Crystal & System & Functional & Result \\
\hline
β-Si$_3$N$_4$ & silicon-site hafnium paired with nitrogen-site carbon & r²SCAN & E(+/0) - E$_{VBM}$ 0.44 eV; E(0/−) - E$_{VBM}$ 1.22 eV \\
chalcopyrite CdGeAs$_2$ & arsenic-site oxygen & r2SCAN+rVV10 with HSE06 band edges & E(+/0) - E$_{VBM}$ 0.26 eV; E$_{CBM}$ - E(+/0) 0.26 eV; E(0/−) - E$_{VBM}$ 0.34 eV; E$_{CBM}$ - E(0/−) 0.18 eV \\